Simulation summary

Calculations on a Ta substitutional on Zn in OZn (direction-averaged, q = +3, n_def = 1e20 cm⁻³, carrier-phonon scattering not included) with r2SCAN + T-matrix and Boltzmann transport (remark: this method missed its lab check on dopants that give free carriers) yield a lattice thermal conductivity at 300 K (with only the defect's mass change) of 31.8 W/(m K).
Calculations on an isolated pair of neutral K and Cu atoms (lowest electronic state found, positive if the Cu end is positive) with scalar-relativistic r2SCAN yield a dipole moment (1.8 Å apart) of -6.15 D, a dipole moment (2 Å apart) of -6.41 D and a dipole moment (2.2 Å apart) of -6.75 D.
With r2SCAN molecular dynamics, we obtain for one impact of a neutral 50 eV Ar atom on F/Si(100) at a coverage of 13.5 atoms/nm² (starting from the clean p(2×2) buckled-dimer surface) (incident at 75° from the normal, on a line that passes 1.42 Å from F 0.9 Å above the top and 1.69 Å from F 0.3 Å above the top, slab at 0 K, depths below the host's highest atom, negative above it) (remark: one trajectory, not a mean) a kinetic energy of the slab (at 0.8 fs) of 0.00 eV, a kinetic energy of the slab (at 5 fs) of 0.00 eV, a kinetic energy of the slab (at 9.2 fs) of 0.00 eV, a kinetic energy of the slab (at 13.4 fs) of 0.00 eV, a kinetic energy of the slab (at 17.6 fs) of 0.02 eV and a kinetic energy of the slab (at 21.8 fs) of 0.11 eV.
With B2GP-PLYP-D3(BJ)//ωB97X-D3(BJ), we obtain for the formation of the ZrCl2(NC4H8)⁺/Cl⁻ ion pair in electron collisions with free ZrCl3(NC4H8) molecules (ligand: pyrrolidino) (remark: not checked against measurements) a thermochemical threshold energy at 0 K of 8.17 eV.
With PBE0-D3(BJ)/SMD//B3LYP-D4 with no outer waters, we obtain for the aqueous conversion of [Ge(HO2)2(OH)2(H2O)] (trigonal bipyramidal, singlet, ligand bound by 2 O, protonated at O ×2) to [Ge(HO2)2(OH)2] (tetrahedral, singlet, ligand bound by 2 O, protonated at O ×2) (balanced by liquid water; ligand, in any protonation state: peroxide) (remark: not checked against measurements) a standard Gibbs energy change at 25 °C of -10.7 kJ/mol.
Calculations on CH2CHCHC on the Al-terminated (110) surface of Al3Ti with optB88-vdW//rev-vdW-DF2 (remark: the same calculation in rev-vdW-DF2 missed its lab check) yield a formation energy (against CH4(g) and H2(g)) of 4.20 eV.
Calculations on a Si dangling bond (backed by three C) near the interface of SiO2 on the polar faces of 4H-SiC (model 3) (0.6 Å into the 4H-SiC from interface 1, the Si face, (0001), of 4H-SiC against SiO2, total charge +1, reaction: Si-H + H on an anion → bare Si + H2) with HISS (remark: one path at one site in one model; the reactants have a lower arrangement; the same calculation in HSE06 missed its lab check) yield an energy of the initial state relative to the neutral dangling bond alone, H2 in the gas and a hole at the valence edge of 4H-SiC of -2.38 eV.
Calculations on a Cl atom (bonded to Hf, and to W of the surface; one of 3 alike) of intact adsorbed HfCl4 on uncovered (110) face of tungsten (adsorbed at a surface density of 0.88 × 10¹⁴ per cm²) with r2SCAN+rVV10 yield a bond length Cl-Hf of 2.53 Å, a bond length Cl-W (to the surface) of 2.51 Å and a height above the adsorbate-free surface's top heavy atom of 2.6 Å.